Calculated properties

According to r2SCAN on HSE06 geometries, the In-Co pair (In(Si)–Co(i)) in Si (charge 0, spin 1, about C3v symmetry, nucleus: Si with 4 Si at 2.34 to 2.37 Å, 4.53 Å from the atom with the most spin, mean of 6 alike) (remark: the isotropic part lacks core polarization) has a ²⁹Si a_iso of -5.34 MHz and a ²⁹Si anisotropic hyperfine parameter b (with A∥ = a + 2b) of -0.66 MHz.